Computed values

1. InGaZnO4 in the amorphous phase, In atom (neighbours O at 2.08, 2.10, 2.12, 2.18 and 2.23 Å; nearest metal Ga at 2.98 Å; 2.53 Å from the defect) at an O vacancy (charge +2; the missing O was bonded to 1 In, 1 Ga and 2 Zn; nearest metals Zn at 1.9 Å, Ga at 2.0 Å, Zn at 2.4 Å, In at 2.5 Å and Ga at 3.2 Å): HSE06 ΔSCF on r²SCAN geometries (remark: not checked against measurements; a learned potential made the glass; without the cell's charged background, about 0.2 eV higher per unit of positive charge) XPS chemical shift ΔEb of the In 3d level relative to its mean in the defect-free film 0.14 eV
2. AlN(10-10) surface with each top-layer Al capped by one NH2 and each top-layer N by one H, band of the rock of NH2 bonded to Al (2 modes per cell) at the reacting site before the step N-H* + Hf(NEtMe)4 → N-Hf(NEtMe)3* + HNEtMe, cell area 0.9 nm²: r²SCAN+rVV10 (remark: less sure, as it couples to atoms that were held) harmonic vibrational frequency of the band's lowest mode 729 cm^-1, ω_harm (highest mode of the band) 753 cm^-1, ν̃_harm (E ⊥ surface) 748 cm^-1, harmonic IR band position for light polarized parallel to the surface 730 cm^-1
3. gaseous GaH3(AsH3), name: (arsine)trihydridogallium: binary-encounter-Bethe (BEB) theory on G0W0 levels//ωB97X-D3(BJ) (remark: not checked against measurements) total electron-impact ionization cross section at 12 eV 0.565 Å², total electron-impact ionization cross section at 15 eV 1.89 Å², total electron-impact ionization cross section at 20 eV 4.43 Å², total electron-impact ionization cross section at 30 eV 7.55 Å², total electron-impact ionization cross section at 50 eV 9.64 Å², total electron-impact ionization cross section at 70 eV 9.82 Å²
4. the aqueous oxidation of the Si-H bond of Si(OH)-H on an edge of a ten-atom cage cut from silicon and capped with H, as on a (100) face (a cluster model of silicon) by H2O2 with HF, 3 further explicit waters, etchant at 1 mol/L, its parts already together, multistep oxidation: PBE0-D3(BJ)/SMD//B3LYP-D4 (remark: this method missed its lab check) Gibbs energy change ΔG for forming the prereaction complex from the separated reactants at 25 °C 19.1 kJ mol⁻¹, Gibbs energy change at 25 °C on going from the separated reactants to transition state 1 (Si-O formation accompanied by 2 H transfers) 71.9 kJ mol⁻¹, free energy ΔG of the reaction intermediate referenced to infinitely separated reactants (adduct, 25 °C) 62.0 kJ mol⁻¹, ΔG‡_TS2 vs. infinitely separated reactants, H-O formation, Si-H and O-O scission, 2 H transfers, 25 °C 86.2 kJ mol⁻¹, ΔGPC relative to isolated reactants (T = 25 °C) -424.6 kJ mol⁻¹
5. Σ11 (332)[1-10] symmetric tilt grain boundary in bcc Mo, 0 K tensile test along the GB normal without lateral cell relaxation, 450 eV cutoff, 38-site bicrystal with a minimum width of 4.5 Å and a boundary every 13 Å: r²SCAN (remark: not checked against measurements; usually a few % past an instability) theoretical tensile strength (peak normal stress) 27.2 GPa
6. perovskite SrTiO3:Pb (2 Pb_Sr per 8 f.u.), single SQS, unstressed, space group Pm, a ≤ b ≤ c (pseudocubic), single-domain, T = 0 K, strain held fixed: GGA-PBEsol (remark: the same calculation in r2SCAN+rVV10 missed its lab check; a very soft mode makes the permittivity uncertain along one axis; the cell is polar, so this may be a frozen ferroelectric's response; its symmetry isn't settled; omits the quantum motion that keeps real SrTiO3 non-polar) mean static relative permittivity 610, static relative permittivity along the a axis 1580, b-axis static dielectric constant 129, static dielectric constant along c 108
7. Mg-doped Ge (Fd-3m, 3.12 at.% substitutional Mg, 1.4×10²¹ cm⁻³), non-SOC calculation, ordered array of neutral impurities, host at its undoped r2SCAN lattice constants, conduction band edge defined at L: HSE06 on r²SCAN geometries (remark: not checked against measurements) penetration of the Fermi level into the valence band of the impurity-free host with as many holes in a uniform negative background 0.741 eV
8. N on Si's site near the interface of SiO2 on Si(001) (model 3), 3.9 Å into the Si from interface 1: HSE06 (remark: one site in one model; this method missed its lab check) defect level (0/-1) above EV of silicon 0.68 eV
9. β-Ga2O3 (C2/m), C on O's site next to a vacancy of O, on the O site with 3 Ga neighbours at a mean 1.91 Å and the O site with 4 Ga neighbours at a mean 2.01 Å, net spin 1 μB at charge +1 and 0 μB at charge 0, in a metastable form at charge +1: r²SCAN (remark: one charge is never the lowest (negative U); this method missed its lab check) transition level ε(+/0) measured from the VBM 1.61 eV, donor ionization energy (+/0) 1.41 eV
10. amorphous In-Zn oxide (In:Zn = 2:1), Zn atom (bonded to 4 O; 3.54 Å from the defect) at two interstitial H from a split H2 (charge 0; as one H on metal and a hydroxyl; the metals nearest to either H are Zn at 1.8 Å, In at 2.0 Å, Zn at 2.5 Å, In at 2.6 Å and In at 2.6 Å): HSE06 on r²SCAN geometries (remark: such values missed their lab check; a learned potential made the glass) ⁶⁷Zn quadrupolar coupling constant C_Q 17.7 MHz
11. Ta2AlC (P63/mmc, #194), Y diffusion via vacancies, starting from Y_Al + V_Al, lowest-energy pair with Y moved to the Ta site: optB86b-vdW on r²SCAN geometries (remark: not checked against measurements; an upper bound; activation energies built on it missed their lab check) barrier to migration parallel to the (001) plane 1.14 eV, highest saddle-point energy for solute jumps, relative to the most stable solute–vacancy pair 0.94 eV
12. RuCp2 adsorbate on the bare Ti(0001) surface, molecularly adsorbed at 0.84 per nm²: rev-vdW-DF2 (remark: the program warned about an electronic state; partly dissociated, with a bond stretched by over 18%) shortest interfacial Ru-Ti bond, adsorbate Ru to substrate Ti 2.22 Å
13. decomposition of chemisorbed or physisorbed CH2CHCH2 to surface-bound CH2CHCH and H on Co/Si-terminated CoSi2(110): harmonic transition-state theory on optB88-vdW//rev-vdW-DF2 (remark: the same calculation in rev-vdW-DF2 missed its lab check on barriers) 200 °C forward rate constant, log10(k/s⁻¹) 5.9, 300 °C forward rate constant, log10(k/s⁻¹) 7.0, 400 °C forward rate constant, log10(k/s⁻¹) 7.9, lg(k_rev/s⁻¹) at 300 °C, site-normalised, unit coverages 5.0
14. vacant Ge site near the boundary between Al2O3 and a Ge(001) substrate, 0.6 Å into the Ge from interface 1, the upper (001) face of Ge against Al2O3, at a site bonded to 2 Ge + 2 O, Fermi level at the VBM of Ge, against Ge: HSE06 (remark: one site in one model; includes a wider rearrangement of the stack; its rebonding leaves an atom further out short of a bond; not converged with the cell's size; not checked against measurements) ΔEf, charge state 0 1.90 eV
15. elementary step NiCl2(ads) + H(ads) → NiCl(ads) + HCl(ads) on NiSi(010) (Ni/Si termination, axes b < a < c): r²SCAN+rVV10//rev-vdW-DF2 (remark: the same calculation in rev-vdW-DF2 missed its lab check; the surface itself rearranges) activation energy relative to the separately adsorbed reactants 1.41 eV
16. surface step Si3H8* → SiH3SiH2* + SiH3* on Si-terminated tetragonal MoSi2(112) with a preadsorbed F coverage of 14.5 nm⁻², surface cell area 1.24 nm²: rev-vdW-DF2 (remark: this method missed its lab check on clean surfaces' barriers; the layer has a lower arrangement that the search missed; the surface itself rearranges; counts from the reactant's rearranged layer; may include a further rebuilding of the surface; no saddle, and the path may rise further) energy of the highest point on the proposed path relative to the gas-phase reactant 1.96 eV
17. amorphous CaMgSi2O6, reaction Ca-O + H2 → Ca-H + H-O of one molecule with one Ca-O bond, lowest found in a search over such bonds: r²SCAN+rVV10 (remark: this method missed its lab check on reaction energies; a learned potential made the glass; the search is unsure in glasses with a metal) energy change on reaction, starting from the free gas and the gas-free glass (negative when favoured) 0.69 eV
18. otherwise clean GaAs(001)-β2(2×4), reaction PH2* + H* → PH* + H2(g) (elimination from an adsorbed fragment; the group's H leaves with the other site's H) at a threefold atom at the trench's edge and the dimer atom that it bears (Ga-PH2 and As-H), 2.55 nm² cell: HSE06-D3(BJ)//r²SCAN+rVV10 (remark: not checked against measurements) energy change of reaction to the separated products at the most favorable site identified 0.97 eV
19. hydroxylated h-La2O3(0001) slab carrying 10.0 OH groups per nm², band of the O-H stretch of hydrogen-bonded OH bonded to two La (one mode per cell) at the reacting site before the step O-H* + HfCl4 → O-HfCl3* + HCl, cell area 1.2 nm²: r²SCAN+rVV10 (remark: one of several forms of this termination) average interatomic distance in the bonds that stretch 0.969 Å, bond-projected interatomic force constant in Cartesian coordinates 46.5 eV/Å², H···O H-bond distance 2.12 Å
20. HF-induced Si–H bond rupture in SiH(OH)2-H in aqueous media, 3 additional explicit water molecules, 1 M etchant, associative mechanism: ωB97M-V/SMD//B3LYP-D4 (remark: this method missed its lab check) Gibbs energy change ΔG for forming the prereaction complex from the separated reactants at 25 °C 19.0 kJ mol⁻¹, Gibbs energy change at 25 °C on going from the separated reactants to transition state 1 (Si-F formation accompanied by 2 H transfers) 52.1 kJ mol⁻¹, free energy ΔG of the reaction intermediate referenced to infinitely separated reactants (adduct, 25 °C) 44.5 kJ mol⁻¹, Gibbs free energy of TS2 (Si–H bond cleavage with H transfer) relative to the separated reactants at 25 °C 67.1 kJ mol⁻¹, ΔGPC relative to isolated reactants (T = 25 °C) -95.3 kJ mol⁻¹
21. adsorbed CH3OH on the rhodium (111) surface already bearing 1.9 methylcyclopentadienyl groups per square nanometer, surface cell area 1.57 nm²: RPBE//rev-vdW-DF2 (remark: the same calculation in rev-vdW-DF2 missed its lab check on clean surfaces) adsorption energy ΔE_ads (exothermic negative) 0.10 eV
22. reaction Al(Me-amd)Cl* → AlCl* + Me-amd* on Al-terminated NiAl(100), Me-amd: N,N'-dimethylacetamidinate: harmonic transition-state theory on optB88-vdW//rev-vdW-DF2 (remark: the same calculation in rev-vdW-DF2 missed its lab check on barriers) 200 °C forward rate constant, log10(k/s⁻¹) 6.0, 300 °C forward rate constant, log10(k/s⁻¹) 7.4, 400 °C forward rate constant, log10(k/s⁻¹) 8.4
23. HfZrO4 (Pc), Y on Zr's site next to interstitial H, polar orthorhombic phase, Hf and Zr in alternate (001) planes, charge -1, spin 1/2, about C1 symmetry: DD-PBE0 on HSE06 geometries (remark: this charge is never the stable one) net spin magnetization summed over all H sites 0.21 electrons, net spin magnetization summed over all Hf sites 0.08 electrons, net spin magnetization summed over all O sites 0.27 electrons, net spin magnetization summed over all Y sites 0.00 electrons, net spin magnetization summed over all Zr sites 0.44 electrons
24. amorphous indium-zinc oxide (5:1 In:Zn), O atom (bonded to 3 In and 1 Zn at 1.97 to 2.22 Å), quenched, defect-free, sample ID 7: r²SCAN (remark: such values missed their lab check; a learned potential made the glass) C_Q(¹⁷O) -1.64 MHz, quadrupole asymmetry parameter η 0.33